DFT results

When RhMg2 [No. 139] is calculated with r2SCAN+rVV10 (remark: doubtful: it includes the strain energy of another functional's geometry), the formation energy is -0.42 eV/atom.
When a lithium dopant on a palladium site in PdRh2MgB [No. 10] (site fraction 1/6) is calculated with r²SCAN, the density of states within about 0.4 eV of the Fermi level is 0.669 states/eV per atom.
When the (100) surface of Na3BrI2 [Immm] (11.0 Å film) is calculated with HSEsol, the calculated band gap is 4.19 eV.
We ran r²SCAN on a gold dopant on a palladium site (next to 4 Pd and 8 Pt) in Pd3Pt4Ir [No. 12] (site fraction 1/12) and found that its substitution energy is 0.21 eV.
We ran HSE on BeK2Rb2As2 (11-20) [No. 166] (8.5 Å slab) and found that its calculated band gap is 0.69 eV.
When the (100) surface of V3PtN [C2/m] (4.4 Å film) is calculated with HSE, the density of states within about 0.2 eV of the Fermi level is 0.507 states/eV per atom.
We ran GGA-PBEsol on a tin dopant on a cobalt site in CoFeLa2O6 [No. 148] (site fraction 1/4) and found that its calculated widest gap near the Fermi level is 0.202 eV and its calculated gap between filled and empty levels is 0.000 eV.
We ran HSE on a neutral oxygen interstitial defect in BiAcNa2Se4 [No. 10] (32-atom simulation cell, with respect to the elemental phases) (remark: doubtful: it includes the strain energy of another functional's geometry) and found that its formation energy is -0.88 eV.